DFT results

orthorhombic Sr2HfS4 in No. 55, ε_[010] = +0.5%, uniaxial; DFT-HSE06; calculated energy band gap: 2.44 eV
MgCdGe2As4 in I-4, at 2 GPa; DFT (LDA); calculated energy band gap: 0.28 eV
rhombohedral ordered Mg0.4Cd0.6S in No. 160, -0.75% (0001) biaxial strain; DFT-HSE06; calculated energy band gap: 2.69 eV
LuCuSi in P63/mmc; HSE12s+SOC; calculated energy band gap: 0.00 eV
cubic Li4HF3 in No. 221, sheared by +0.75% between the [110] and [001] axes; DFT-r2SCAN; calculated energy band gap: 7.87 eV
ZrRuZnIn in F-43m; r2SCAN-L; calculated energy band gap: 0.00 eV
orthorhombic CaAu2GeS4 in No. 23; TASK; calculated energy band gap: 2.32 eV
hexagonal FrLuS2 in No. 194; TASK; calculated energy band gap: 3.52 eV